First-principles data

Calculations on the (110) surface of ZrTiN2 (P4/mmm) (8.9 Å film) with PBE yield a work function of 2.30 eV.
Calculations on a film, in (101) orientation, of Si2 W1 (thickness ≈ 9 Å) with r2SCAN yield a work function of 5.09 eV.
Calculations on a 2D sheet of Nb2 Ni1 S5 (Cmcm, no. 63) (2L) with PBE yield a work function of 5.54 eV.
With PBE, we obtain for Mo1 P3 Ta1 W1 (010) (Amm2, no. 38) (film thickness 9.7 Å) a work function of 4.21 eV.